DFT results

formula; system; method; remark; Bader effective charge of nitrogen in the ground state [e]; Bader atomic charge q(N) in the core-hole final state, hole charge counted [e]; core-hole-induced increase in the adsorbate's Bader electron count (overestimates CT)
hydroxylated w-ZnO(0001) with a bridging OH coverage of 5.6 nm⁻²; "N atom (in H3N2; bonded to 2 H and N, and to Zn of the surface; donating an H bond to O) of the adsorbed product of the step OH* + N2H4 → NHNH2* + H2O, coverage = 0.92/nm2"; r2SCAN on r2SCAN+rVV10 geometries; "the slab has an unscreened polarization field; the product may have lower forms"; -0.91; -0.98; 0.35